First-principles data

| formula | space group | method | remark | result |
|---|---|---|---|---|
| YIn2GaO6 | P-6m2 | HSE06 hybrid DFT | - | calculated energy band gap 3.05 eV |
| Al4P2AsSb | I-4 | HSE06 hybrid DFT | - | mass density 3.300 g cm⁻³; mean nearest-neighbor separation 2.424 Å; lattice parameter a 5.701 Å; length of lattice vector c 11.35 Å; mean Al–neighbor distance (4 nearest neighbors) 2.469 Å |
| Mg2ZnBi2 | P3m1 | r2SCAN meta-GGA | - | calculated energy band gap 0.00 eV |
| Rb2NaGaI4 | P2/m | GGA-PBEsol | without LO-TO splitting | maximum zone-center phonon frequency (no LO-TO splitting) 126 1/cm |